According to r²SCAN on HSE06 geometries, a complex of the hydrogen interstitial and a gallium vacancy in ZB gallium arsenide (charge -1, spin 1/2, about Cs symmetry, nucleus: As with 4 Ga at 2.45 to 2.47 Å, 4.14 Å from the atom with the most spin, mean of 2 alike) (remark: probably depends on the cell's size; the isotropic part lacks core polarization; in a test radical the isotropic part was over 25% off the all-electron value) has a ⁷⁵As isotropic hfcc of 10.2 MHz and an axial component T of the As-75 hyperfine tensor (A∥ = a_iso + 2T) of 10.3 MHz.